Computed values

Within r2SCAN, calcium sulphosilicate (Pnma) (at 300 K) is found to have a lattice thermal conductivity along the a axis within a single 100 nm grain of 1.2 W/(m K), a lattice thermal conductivity along the b axis within a single 100 nm grain of 1.1 W/(m K) and a lattice thermal conductivity along the c axis within a single 100 nm grain of 1.2 W/(m K).
SnGe2O4 (P42/mbc) (at 300 K) was studied in r2SCAN, where its lattice thermal conductivity along the a axis within a single 100 nm grain equals 3.7 W/(m K), its lattice thermal conductivity along the b axis within a single 100 nm grain equals 3.7 W/(m K) and its lattice thermal conductivity along the c axis within a single 100 nm grain equals 6.7 W/(m K).
Within r2SCAN+rVV10, CsGdMnSe₃ (Cmcm) (at 300 K) is found to have a lattice thermal conductivity along the a axis within a single 100 nm grain of 1.9 W/(m K), a lattice thermal conductivity along the b axis within a single 100 nm grain of 0.49 W/(m K) and a lattice thermal conductivity along the c axis within a single 100 nm grain of 1.2 W/(m K).
Within r2SCAN+rVV10, magnesium selenide (P6₃/m) (at 300 K) is found to have a lattice thermal conductivity along the a axis within a single 100 nm grain of 1.5 W/(m K), a lattice thermal conductivity along the b axis within a single 100 nm grain of 1.5 W/(m K) and a lattice thermal conductivity along the c axis within a single 100 nm grain of 4.7 W/(m K).
PaOI₂ (R3m) (at 600 K) was studied in r2SCAN+rVV10, where its lattice thermal conductivity along the a axis within a single 100 nm grain equals 3.4 W/(m K), its lattice thermal conductivity along the b axis within a single 100 nm grain equals 3.4 W/(m K) and its lattice thermal conductivity along the c axis within a single 100 nm grain equals 0.34 W/(m K).
Within r2SCAN, Y₃WO₆(BO₃) (P6₃) (at 600 K) is found to have a lattice thermal conductivity along the a axis within a single 100 nm grain of 1.4 W/(m K), a lattice thermal conductivity along the b axis within a single 100 nm grain of 1.4 W/(m K) and a lattice thermal conductivity along the c axis within a single 100 nm grain of 1.8 W/(m K).
SrCaMgSbP (Cmc2₁) (at 300 K) was studied in r2SCAN+rVV10, where its lattice thermal conductivity along the a axis within a single 100 nm grain equals 3.0 W/(m K), its lattice thermal conductivity along the b axis within a single 100 nm grain equals 1.4 W/(m K) and its lattice thermal conductivity along the c axis within a single 100 nm grain equals 1.7 W/(m K).
VS₃ (P2₁/m) (at 600 K) was studied in r2SCAN+rVV10, where its lattice thermal conductivity along the a axis within a single 100 nm grain equals 3.4 W/(m K), its lattice thermal conductivity along the b axis within a single 100 nm grain equals 4.8 W/(m K) and its lattice thermal conductivity along the c axis within a single 100 nm grain equals 0.51 W/(m K).
Within r2SCAN, lead hafnium oxide (Pbam) (at 300 K) is found to have a lattice thermal conductivity along the a axis within a single 100 nm grain of 1.0 W/(m K), a lattice thermal conductivity along the b axis within a single 100 nm grain of 1.2 W/(m K) and a lattice thermal conductivity along the c axis within a single 100 nm grain of 1.2 W/(m K).
Within r2SCAN+rVV10, Sn₅Se₇ (C2/m) (at 300 K) is found to have a lattice thermal conductivity along the a axis within a single 100 nm grain of 0.57 W/(m K), a lattice thermal conductivity along the b axis within a single 100 nm grain of 1.5 W/(m K) and a lattice thermal conductivity along the c axis within a single 100 nm grain of 0.41 W/(m K).
zircon-type lutetium orthophosphate (I4₁/amd) (at 600 K) was studied in r2SCAN, where its lattice thermal conductivity along the a axis within a single 100 nm grain equals 4.8 W/(m K), its lattice thermal conductivity along the b axis within a single 100 nm grain equals 4.8 W/(m K) and its lattice thermal conductivity along the c axis within a single 100 nm grain equals 6.0 W/(m K).
Within r2SCAN, Na₂BaMg(PO₄)₂ (P-3) (at 300 K) is found to have a lattice thermal conductivity along the a axis within a single 100 nm grain of 1.8 W/(m K), a lattice thermal conductivity along the b axis within a single 100 nm grain of 1.8 W/(m K) and a lattice thermal conductivity along the c axis within a single 100 nm grain of 1.5 W/(m K).
RhPTe (Pbca) (at 300 K) was studied in r2SCAN, where its lattice thermal conductivity along the a axis within a single 100 nm grain equals 9.5 W/(m K), its lattice thermal conductivity along the b axis within a single 100 nm grain equals 10 W/(m K) and its lattice thermal conductivity along the c axis within a single 100 nm grain equals 7.6 W/(m K).
Within r2SCAN+rVV10, ZnIn₂Se₃S (P1) (at 300 K) is found to have a lattice thermal conductivity along the a axis within a single 100 nm grain of 2.8 W/(m K), a lattice thermal conductivity along the b axis within a single 100 nm grain of 2.8 W/(m K) and a lattice thermal conductivity along the c axis within a single 100 nm grain of 3.0 W/(m K).
Within r2SCAN, RbBS₃ (P2₁/c) (at 600 K) is found to have a lattice thermal conductivity along the a axis within a single 100 nm grain of 0.34 W/(m K), a lattice thermal conductivity along the b axis within a single 100 nm grain of 0.32 W/(m K) and a lattice thermal conductivity along the c axis within a single 100 nm grain of 1.1 W/(m K).
ZnBe₂Te₃ (Cc) (at 300 K) was studied in r2SCAN, where its lattice thermal conductivity along the a axis within a single 100 nm grain equals 6.9 W/(m K), its lattice thermal conductivity along the b axis within a single 100 nm grain equals 5.9 W/(m K) and its lattice thermal conductivity along the c axis within a single 100 nm grain equals 7.0 W/(m K).